Calculated properties

Crystal	Space group	Functional	Relative energy of the PbFCl-type structure [meV per atom]
CoScTe	F-43m, No. 216	r²SCAN	193
half-Heusler ZrPdSn	-	r²SCAN	170
half-Heusler ScPdSb	F-43m	r²SCAN	137
half-Heusler ZrCoSb	-	r²SCAN	237
half-Heusler ZrNiSn	F-43m	r²SCAN	228
MgPdTe	F-43m	r²SCAN	72